Calculated properties

HSEsol gives I1 Li5 Te2 (P3m1) a net magnetic moment of 0.00 μB/atom.
DFT (r2SCAN) predicts that Ba1 O6 Ru2 (P6<sub>3</sub>/mcm) has a net magnetic moment of 0.00 μB/atom.
r2SCAN+U gives Al1 Li1 O6 V4 (C2/m) a net magnetic moment of 0.00 μB/atom.
DFT (r2SCAN) predicts that LiCa2FeN2 (P42/mnm) has a net magnetic moment of 0.00 μB/atom.
DFT (r2SCAN) predicts that B7 Be1 Ta4 (P-6m2) has a net magnetic moment of 0.00 μB/atom.
DFT (r2SCAN) gives LaTaO4 (Cmc21) a net magnetic moment of 0.00 μB/atom.
HSEsol gives Br6 Na2 Te1 (P-31m) a net magnetic moment of 0.00 μB/atom.
DFT (r2SCAN) gives CaCu5-type SrCu<sub>5</sub> (P6/mmm) a net magnetic moment of 0.00 μB/atom.
r2SCAN+rVV10 gives CrP2 (C2/m) a net magnetic moment of 0.00 μB/atom.
r2SCAN0 predicts that Cs1 F6 Ne2 P1 (Fm-3m) has a net magnetic moment of 0.00 μB/atom.
DFT (PBE) gives Ag1 Cr1 F6 Pd1 (R3) a net magnetic moment of 0.11 μB/atom.
DFT (r2SCAN) gives PbAu2S2 (P41212) a net magnetic moment of 0.00 μB/atom.
DFT (r2SCAN) predicts that Be2 Mo1 N4 Zn1 (I-4) has a net magnetic moment of 0.00 μB/atom.
DFT (r2SCAN) gives ilmenite-type TiSnO<sub>3</sub> a net magnetic moment of 0.00 μB/atom.
DFT (r2SCAN) predicts that Be3 F9 K1 Mg1 (P-6) has a net magnetic moment of 0.00 μB/atom.
r2SCAN+rVV10 predicts that Bi1 Rb1 Sr1 (P4/nmm) has a net magnetic moment of 0.00 μB/atom.
DFT (r2SCAN) predicts that K3 S4 Sb1 (Cmc2<sub>1</sub>) has a net magnetic moment of 0.00 μB/atom.
DFT (PBE) predicts that Bi2 O7 Si2 (P-1) has a net magnetic moment of 0.00 μB/atom.
r2SCAN+U+rVV10 gives Cl6 Li1 Mo1 Rb2 (P-6m2) a net magnetic moment of 0.00 μB/atom.
DFT (r2SCAN) gives Ag1 O2 (R-3m) a net magnetic moment of 0.00 μB/atom.
r2SCAN+D4 predicts that N2 S3 Te1 (Pnma) has a net magnetic moment of 0.00 μB/atom.
DFT (r2SCAN) predicts that Be3 N9 Ti7 (R3m) has a net magnetic moment of 0.00 μB/atom.
DFT (r2SCAN) predicts that Mn1 Rh2 Y1 (Fm-3m) has a net magnetic moment of 1.17 μB/atom.
DFT (PBEsol) gives Co1 Li5 Ni2 Si4 (P-3m1) a net magnetic moment of 0.00 μB/atom.